Pd6 Sb3 Y2 in No. 189 by r2SCAN -> mean atomic volume 21 A^3/atom
Ag2 Ir2 Ni5 Pt7 in No. 121 by r2SCAN -> spin polarisation in the vicinity of the Fermi level -32.11 %